## Cd3SbBr3 (Pm)
PBEsol results
bulk modulus K: 11 GPa

## CaGaSn (P63/mmc)
PBEsol results
formation enthalpy: -0.55 eV atom⁻¹

## Fe2PdNi6 (No. 12)
PBEsol results
density of states N(E) averaged over approximately EF ± 0.2 eV: 1.033 states/eV per atom
spin polarisation in the vicinity of the Fermi level: -67.02 %
maximum atom-resolved spin moment: 2.835 μ_B

## Mg6MnAs2 (No. 189)
r2SCAN results
ρ: 3.220 g/cc
mean distance to the closest neighbouring atom: 2.777 Å
a-axis lattice constant: 7.196 Å
length of lattice vector c: 4.032 Å
average distance from the Mg site to its first coordination shell: 3.079 Å

## alpha-NbPd3, (001) in-plane biaxial strain of +2.4%, no out-of-plane cell relaxation
PBEsol results
power reflection coefficient at 589 nm: 57.03 %
optical constant n at 589 nm: 5.416
imaginary part of the refractive index at 589 nm: 3.043
optical constant n at 193 nm: 0.744
imaginary part of the refractive index at 193 nm: 2.182

## Be2Zn2STe3 (No. 160)
r2SCAN results
volume: 23.3 A^3/atom

## matlockite-type BaFCl (P4/nmm), on the lattice of BaFBr
PBEsol results
static relative permittivity: 12.1

## La2BiSbO4Te2 (No. 38)
PBEsol results
polycrystalline shear modulus in the Voigt-Reuss-Hill approximation: 34.75 GPa
Young's modulus (Voigt–Reuss–Hill average): 89.99 GPa
polycrystalline Poisson's ratio ν (Hill average): 0.295
polycrystalline longitudinal sound velocity: 3.950 km s⁻¹
shear sound speed (polycrystalline): 2.131 km s⁻¹

## WCo2Pt (No. 123)
r2SCAN results
formation enthalpy: 0.06 eV atom⁻¹

## Y4AlS3 (I4/mmm), on the lattice of Y4InS3
PET-OMat-S (machine-learned potential) results
bulk modulus K: 61 GPa

## SnBrI (Pnma), on the lattice of SnClI
optB88-vdW results
remark: doubtful
conduction-band effective mass: 0.31 m0

## Hf3NbO8 (No. 65)
MGGAC results
density of states N(E) averaged over approximately EF ± 0.4 eV: 0.409 states/eV per atom

## Au4MnS4 (No. 121)
r2SCAN results
magnetic moment: 0.43 μB per atom

## C17H13F3O5S (No. 2)
rVV10 results
min. optical phonon freq. at Γ (imag. as negative): 30.29 cm⁻¹

## Ta2Ru4CoNi (No. 123), -3% [001] uniaxial strain, lateral dimensions fixed
PBEsol results
remark: doubtful
strain energy: 15.59 meV per atom

## In2O6BrCl (No. 160)
BLYP results
C13: 6.95 GPa
C33: 9.56 GPa
C44: 4.06 GPa
polycrystalline Poisson's ratio ν (Hill average): 0.307
polycrystalline longitudinal sound velocity: 2.293 km s⁻¹
shear sound speed (polycrystalline): 1.210 km s⁻¹

## ditantalum silicide (No. 140), +1.6% [100] uniaxial strain, lateral dimensions fixed
OFR2 results
computed VBM–CBM gap: 0.00 eV
expt.: unstrained Ta2Si (I4/mcm): band gap = 0 eV (metallic, no gap)

## PtAgF6 (No. 148)
PET-MAD-S 1.6 (machine-learned potential) results
volume: 13.7 A^3/atom

## Rb2CuMnCl6 (P-3m1)
mBEEF results
remark: doubtful: it includes the strain energy of another functional's geometry
formation enthalpy: -1.58 eV atom⁻¹

## Sn4N2TeSe (No. 187)
MS1 results
remark: doubtful
density of states N(E) averaged over approximately EF ± 0.2 eV: 0.381 states/eV per atom

## Au3AgPb4 (No. 146), in the unit cell of Au3AgSn4
LDA results
density of states N(E) averaged over approximately EF ± 0.2 eV: 0.387 states/eV per atom

## silicon(IV) oxide (No. 1)
evGW0@r2SCAN results
computed VBM–CBM gap: 9.63 eV
expt.: SiO2 (phase not stated): band gap = 9.0 eV (indirect)

## H4MnP3NS6 (No. 146)
HISS results
magnetic moment: 0.33 μB per atom

## PbH3BrClF (No. 62), in the unit cell of SnH3BrClF
HSE06+D3(BJ) results
computed minimum direct band gap: 4.034 eV
hole effective mass mh* harmonically averaged over directions: 2.570 m0